Q: What does WC give for Na2Li2AgCl3Br2 (space group Imm2) (remark: doubtful: it includes the strain energy of another functional's geometry)?
A: The energy of mixing from Na4AgCl3Br2 and Li4AgCl3Br2 in the Immm structure is 14.66 meV/atom.